{"formula": "AuBr", "case": "sheet, -1% biaxial strain in its plane", "xc": "DFT-PBE", "electron affinity [eV]": 3.35}
{"formula": "Sb2AsPSe8", "case": "sheet", "xc": "r2SCAN+D4", "electron affinity [eV]": 4.71}
{"formula": "KF (potassium fluoride)", "case": "2D slab", "xc": "DFT-PBEsol", "electron affinity [eV]": 0.75}
{"formula": "BN (boron nitride)", "case": "2D slab", "xc": "DFT-r2SCAN", "electron affinity [eV]": 0.80}
{"formula": "ordered TiSSe0.5Te0.5", "case": "2D slab, lattice fixed to that of Zr2S2SeTe", "xc": "DFT-r2SCAN", "remark": "doubtful", "electron affinity [eV]": 5.25}
{"formula": "HfZrTiSe6", "case": "2D slab, strained +1.5% along both in-plane axes", "xc": "DFT-PBEsol", "electron affinity [eV]": 5.28}
{"formula": "MoSSe", "case": "2D slab", "xc": "HSEsol", "remark": "doubtful", "electron affinity [eV]": 3.50}
{"formula": "TeI (tellurium monoiodide)", "case": "2D slab", "xc": "HSE06@PBE", "electron affinity [eV]": 4.32}
{"formula": "BaBi2Te4", "case": "2D slab", "xc": "DFT-PBE", "electron affinity [eV]": 4.60}
{"formula": "Y2OSe2", "case": "2D slab, lattice fixed to that of Bi2OSe2", "xc": "DFT-HSE06", "electron affinity [eV]": 4.02}
{"formula": "ordered GaSe0.5S0.5", "case": "2D slab", "xc": "DFT-r2SCAN", "electron affinity [eV]": 3.78}
{"formula": "ordered Sn0.5Ge0.5Se0.5Te0.5", "case": "2D slab, uniaxial ε = +0.8% along the shortest lattice translation", "xc": "HSE06@PBE", "remark": "doubtful", "electron affinity [eV]": 3.14}
{"formula": "ordered GeS0.5Se0.5", "case": "2D slab, strained -1% along both in-plane axes", "xc": "HSE06@PBE", "electron affinity [eV]": 3.04}
{"formula": "GeSSe", "case": "2D slab", "xc": "DFT-HSE06", "remark": "doubtful", "electron affinity [eV]": 5.74}
{"formula": "MnLa2Se2Te2", "case": "2D slab", "xc": "vdW-DF2", "electron affinity [eV]": 5.10}
{"formula": "Hf2SnS6", "case": "2D slab, lattice fixed to that of Hf2TiS6", "xc": "DFT (LDA)", "electron affinity [eV]": 5.54}
{"formula": "SnSb2Te4", "case": "2D slab, in-plane uniaxial ε = +6%, ⊥ shortest lattice translation", "xc": "DFT-PBEsol", "electron affinity [eV]": 4.79}
{"formula": "Sb2Te3 (antimony telluride)", "case": "2D slab", "xc": "DFT-r2SCAN", "electron affinity [eV]": 4.00}
{"formula": "MoSeTe", "case": "2D slab, in-plane uniaxial ε = -0.75%, ⊥ shortest lattice translation", "xc": "revPBE", "remark": "doubtful", "electron affinity [eV]": 4.15}
{"formula": "BiSbSeTe2", "case": "2D slab, strained +1% along both in-plane axes", "xc": "rVV10", "remark": "doubtful", "electron affinity [eV]": 4.88}
{"formula": "GeSe (germanium selenide)", "case": "2D slab", "xc": "WC", "electron affinity [eV]": 3.45}
{"formula": "GaSe (gallium selenide)", "case": "2D slab", "xc": "PBEsol+D3", "electron affinity [eV]": 3.70}
{"formula": "ordered MoS0.5Se1.5", "case": "2D slab, uniaxial ε = +4% along the shortest lattice translation", "xc": "rev-vdW-DF2", "remark": "doubtful", "electron affinity [eV]": 4.03}
{"formula": "Sb2STe2", "case": "2D slab", "xc": "PBE+D2", "remark": "doubtful", "electron affinity [eV]": 4.85}
{"formula": "In3Al2GaSe6", "case": "2D slab, strained +2.25% along both in-plane axes", "xc": "PBE0@PBE", "remark": "doubtful", "electron affinity [eV]": 3.94}
{"formula": "CoCl2 (cobalt chloride)", "case": "2D slab", "xc": "DFT-r2SCAN", "electron affinity [eV]": 5.40}
{"formula": "HfSTe", "case": "sheet", "xc": "DFT-r2SCAN", "electron affinity [eV]": 5.23}
{"formula": "InB2N3", "case": "sheet, +3% uniaxial strain in its plane, at right angles to a shortest lattice vector", "xc": "DFT (LDA)", "electron affinity [eV]": 2.30}
{"formula": "VSeTe", "case": "sheet, on the lattice of MoSeTe", "xc": "HSEsol", "remark": "doubtful", "electron affinity [eV]": 4.46}
{"formula": "Bi2Se3", "case": "sheet", "xc": "MS2", "electron affinity [eV]": 5.13}
{"formula": "ordered Mo0.25W0.75Se2", "case": "2D slab, strained +1% along both in-plane axes", "xc": "HSE06@PBE", "electron affinity [eV]": 3.51}
{"formula": "ordered In0.75Ga0.25Se0.75S0.25", "case": "2D slab, strained -1.5% along both in-plane axes", "xc": "DFT-HSE06", "remark": "doubtful", "electron affinity [eV]": 4.00}